Crystal, Space group, System, Theory, Surface formation energy [J/m²]
trigonal B2AsSb (11-20), P3m1, 7.1 Å film, GGA-PBE, 0.9